DFT results

Formula  Case  Functional  Remark  Result
p(2×2)-reconstructed Ge(100) slab (initially adsorbate-free, tilted dimers) with F added at a surface density of 1.6 nm⁻²  recoil ejection of GeF from the surface, recoil group: whole GeF, direction: outward normal, Ge-Ge bonds to surface: 3, depth of group's Ge below highest atom: 1.68 Å, cell: 1.28 nm², temperature: 0 K  r2SCAN+rVV10 on r2SCAN geometries  the same calculation in r2SCAN missed its lab check on differences between elements' cohesive energies  frozen-atom removal energy (to take neutral GeF far away with every atom frozen) 4.74 eV
Mo(110)(2×1)-O at half-monolayer coverage, threefold-hollow sites  recoil ejection of Mo from the surface, Mo pushed directly away from the surface along its normal, 10 Mo-Mo and 2 Mo-O bonds holding it, 1.12 Å beneath the uppermost atom, 1.12 nm² cell at 0 K  r2SCAN+rVV10 on r2SCAN geometries  the same calculation in r2SCAN missed its lab check on differences between elements' cohesive energies  frozen-atom removal energy (to take neutral Mo far away with every atom frozen) 9.51 eV
reconstructed OH-terminated a-InGaZnO₄ surface  recoil ejection of Zn from the surface, Zn atom 1.66 Å below the topmost atom, with 4 Zn-O bonds to the surface, recoil along the outward surface normal, 1.16 nm² cell, 0 K  DFT (r2SCAN)  not checked against measurements; a learned potential made the glass  frozen-atom removal energy (to take neutral Zn far away with every atom frozen) 8.35 eV
H-terminated Si(100)-(2×1) (initially one H per dimer atom) with 6.8 H atoms per nm² replaced by I  recoil ejection of I from the surface, topmost I, bonded to 1 surface Si atom, initial velocity along the outward normal, 1.18 nm² supercell, T = 0 K  r2SCAN+rVV10 on r2SCAN geometries  the same calculation in r2SCAN missed its lab check on differences between elements' cohesive energies  frozen-atom removal energy (to take neutral I far away with every atom frozen) 2.97 eV
clean amorphous HfO₂ after addition of HBr at 0.8 nm⁻²  recoil ejection of OH from the surface, whole OH group kicked along the outward surface normal, 2 O–Hf bonds to the surface, group's O atom 1.17 Å below the topmost atom, 1.19 nm² cell, 0 K  DFT (r2SCAN)  not checked against measurements; a learned potential made the glass  frozen-atom removal energy (to take neutral OH far away with every atom frozen) 6.54 eV
initially adsorbate-free W(110) slab with O added at an areal density of 1.2 nm⁻²  recoil ejection of W from the surface, W pushed directly away from the surface along its normal, 10 W-W and 1 W-O bonds holding it, 1.16 Å beneath the uppermost atom, 0.85 nm² cell at 0 K  PBEsol on r2SCAN geometries  the same calculation in r2SCAN missed its lab check on differences between elements' cohesive energies; the free atom's calculated spin isn't the real one's  frozen-atom removal energy (to take neutral W far away with every atom frozen) 11.60 eV
initially clean α-Al₂O₃(0001) after substitution of O by 2 F (0.7 nm⁻²)  recoil ejection of F from the surface, F atom 2.33 Å below the topmost atom, with 3 F-Al bonds to the surface, recoil along the outward surface normal, 1.37 nm² cell, 0 K  RPBE on r2SCAN geometries  not checked against measurements  frozen-atom removal energy (to take neutral F far away with every atom frozen) 7.09 eV
initially bare Cu(111), then modified (added F: 6.1 per nm²)  recoil ejection of CuF from the surface, kick along the outward normal to the group CuF as a whole with ligands that it shared with its neighbours, which has 9 Cu-Cu and 2 F-Cu bonds to the surface and whose Cu lies 1.44 Å below the highest atom, 0.66 nm² cell at 0 K  DFT (r2SCAN)  this method missed its lab check on differences between elements' cohesive energies  frozen-atom removal energy (to take neutral CuF far away with every atom frozen) 4.98 eV
initially adsorbate-free Al(100) slab with Cl added at an areal density of 3.1 nm⁻²  recoil ejection of AlCl from the surface, kick along the outward normal to the group fragment of 1 Al and 1 Cl as a whole, which has 1 Al-Al and 2 Al-Cl bonds to the surface and whose Al lies 1.87 Å below the highest atom, 1.27 nm² cell at 0 K  PBEsol on r2SCAN geometries  the same calculation in r2SCAN missed its lab check on differences between elements' cohesive energies  frozen-atom removal energy (to take neutral fragment of 1 Al and 1 Cl far away with every atom frozen) 2.95 eV
(-111) surface of monoclinic ZrO₂, originally clean, then Br-substituted (O replaced by 2 Br, 5.3 per nm²)  recoil ejection of ZrBr2 from the surface, outward-normal kick to the whole ZrBr₂ group, 2 Zr-O and 2 Zr-Br bonds to the surface, Zr 1.93 Å below the highest atom, 1.33 nm² cell, 0 K  DFT (r2SCAN)  not checked against measurements  frozen-atom removal energy (to take neutral ZrBr2 far away with every atom frozen) 10.91 eV
α-quartz SiO2(10-10) with 7.6 vicinal silanols per nm²  recoil ejection of O from the surface, kick along the outward normal to the O atom, which has 2 O-Si bonds to the surface and lies 1.12 Å below the highest atom, 1.31 nm² cell at 0 K  RPBE on r2SCAN geometries  not checked against measurements  frozen-atom removal energy (to take neutral O far away with every atom frozen) 8.70 eV
Si0.5Ge0.5(100)-(2×1), with one H on each dimer atom, then modified (added HCl: 3.3 per nm²)  recoil ejection of SiHCl from the surface, kick along the outward normal to the group SiHCl as a whole, which has 2 Si-Ge bonds to the surface and whose Si lies 3.49 Å below the highest atom, 1.22 nm² cell at 0 K  PBEsol on r2SCAN geometries  not checked against measurements  frozen-atom removal energy (to take neutral SiHCl far away with every atom frozen) 3.95 eV